Crystal & Method & Hirshfeld atomic charge q(Ru) in the product [e] \\
\hline
the gas-phase oxidative addition RuH2(PF3)3 + SiH2Cl2 → RuH3(SiHCl2)(PF3)3 & ωB97X-D3(BJ) & 0.01 \\